Q: What does r2SCAN give for the Ge1 O3 Pt1 (0 1 0) surface [Cc, no. 9] (17.6 Å film)?
A: The valence band maximum below the vacuum level is 5.94 eV.

Q: What does r2SCAN give for the (100) surface of SnSiO4 [I-4] (10.5 Å film)?
A: The valence band maximum below the vacuum level is 8.05 eV.

Task: estimate the r2SCAN+rVV10 result for a sheet of InTaS2Se2 [Pm] (1 layer) (remark: doubtful).
Answer: valence band maximum below the vacuum level 5.89 eV

Q: What does LDA give for a freestanding sheet of Cl1 Ga1 Te1 [Pnnm, no. 58] (1 layer)?
A: The valence band maximum below the vacuum level is 6.70 eV.

Task: estimate the PBE result for a freestanding sheet of rucklidgeite (PbBi$_2$Te$_4$) (2 layers).
Answer: valence band maximum below the vacuum level 4.27 eV

Q: What does PBE give for a film, in (110) orientation, of O2 Si1 (about 11 Å thick, with Se for the outermost O)?
A: The valence band maximum below the vacuum level is 6.15 eV.

Task: estimate the PBEsol result for the (010) surface of Ag4SeTe [Pc] (8.7 Å film).
Answer: valence band maximum below the vacuum level 4.81 eV

Task: estimate the HSE06@PBE result for the (110) surface of rock-salt PbSe [Fm-3m] (13.1 Å film).
Answer: valence band maximum below the vacuum level 5.04 eV